Simulation summary

At the rev-vdW-DF2 level, the reaction Ru(CH2CHCHCH2)(PhEt)* + O* → Ru(CH2CHCHCH)(PhEt)* + OH* on Ru(0001) precovered with 7.5 O per nm² (1.59 nm² cell, PhEt: ethylbenzene) (remark: this method missed its lab check on clean surfaces' barriers; the barrier may be far too high, as the path may not begin at the reactant's lowest pose; the clean surface's cell may differ in width) shows a TS energy shift, covered minus clean surface, gas-referenced of 2.02 eV.

At the RPBE on r2SCAN geometries level, vacancy-assisted Li migration in Pd2Si in P-62m (at a Pd lattice site with a paired Pd vacancy, rich limits bounded by the pure elements or by spontaneously forming vacancies, no competing compounds included) (remark: the same calculation in r2SCAN missed its lab check; the whole cell distorts, so it may depend on the cell's size; diffusion in real samples may be far faster) shows a diffusion activation energy at the equilibrium vacancy concentration under Pd-rich conditions of 2.47 eV and a diffusion activation energy at the equilibrium vacancy concentration under Si-rich conditions of 1.48 eV.

At the ωB97M-V//r2SCAN+rVV10 level, the reaction GaCl(g) + NH2* → NH(GaHCl)* (insertion in a surface bond) at a surface Al atom on H/AlN(0001), with the reaction site excluded from the H coverage (H adatoms at 0.75 per surface atom, one of them on an adjacent Al, 1.00 nm² cell) (remark: not checked against measurements; other bonds change too; the surface rearranged as it relaxed) shows an E_rxn (product vs. separated reactants) of -1.65 eV.

According to r2SCAN on r2SCAN+rVV10 geometries, a surface Ti atom (bonded to 4 O, and to O of the adsorbate; 1.5 Å below the adsorbate-free surface's top heavy atom) beside the adsorbed product of the step OH* + AcOH → OAc* + H2O on hydroxylated anatase TiO2(001), with 4.7 terminal OH per nm² (coverage 0.78 per nm²) (remark: the real surface's full reconstruction is left out; the product may have lower forms) has a Bader atomic charge q(Ti) in the electronic ground state of 2.29 e and a Bader charge on core-ionised Ti, counting the hole's positive charge of 2.08 e.

According to HISS, Pd on Ga's site in β-Ga2O3 in C2/m (on the Ga site with 6 O neighbours at a mean 2.00 Å, net spin 1 μB at charge 0 and 2 μB at charge -1) (remark: this method missed its lab check) has an ε(-/0) − Ev of 3.52 eV and an Ec − ε(-/0) of 1.87 eV.

According to r2SCAN on r2SCAN+rVV10 geometries, a C atom (in C5H5Ru; bonded to H, 2 C and Ru; one of 5 alike) of the adsorbed product of the step RuCp2 → Ru(C5H5)* + C5H5* on 0.25 ML O(fcc)/Pt(111)-(2×2) (adsorption density 0.94 nm⁻²) (remark: the program warned about the relaxation's electronic state; the product may have lower forms) has a Bader atomic charge q(C) in the electronic ground state of -0.06 e, a Bader charge on core-ionised C, counting the hole's positive charge of -1.21 e, a core-hole-induced increase in the adsorbate's Bader electron count (overestimates CT) of 0.85 and an initial-state C 1s CLS range over like atoms (max − min) of 0.39 eV.

According to GGA-PBEsol, wurtzite-type GaN with strontium substituted on 25% and zirconium on 25% of the cation sites (unstressed, one Ga24Sr12Zr12N48 SQS, uniform polarity inversion across the flat-layer hexagonal state) (remark: the same calculation in r2SCAN+rVV10 missed its lab check; real films switch at far lower fields) has a forward intrinsic coercive field (maximum-slope estimate from the switching path) of 26.3 MV/cm and an intrinsic Ec from the steepest slope of the path (backward) of 19.7 MV/cm.

According to ωB97M-V//ωB97X-D3(BJ), the reactant complex of the gas-phase protolysis TaH3Cp2 + HCOOH → TaH3(HCOO)Cp + CpH (spin multiplicity 1) (remark: not checked against measurements) has a 298 K enthalpy referenced to the isolated reactants of -38.5 kJ/mol.